DFT results

## Co$_{2}$PtPd in Pmmm, +1.5% equibiaxial strain in (001)
EAM (force field) results
volume per atom: 13.2 Å³/atom

## WMn$_{4}$Co$_{10}$Ge$_{5}$ in R-3m
PBE results
largest atomic spin magnetic moment: 3.220 μB

## W2MoS6 in P3m1, -3% biaxial strain in the (0001) plane
r2SCAN+D3(BJ) results
strain perpendicular to the (0001) plane: 1.579 %

## CrTiCN in Cm, +2.4% uniaxial strain along [010]
LAK results
density of states N(E) averaged over approximately E$_{F}$ ± 0.4 eV: 0.094 states/eV per atom
largest atomic spin magnetic moment: 2.595 μB
strain-induced change in total energy: 8.317 meV per atom
stress along the uniaxial loading direction (positive for tension): 11.20 GPa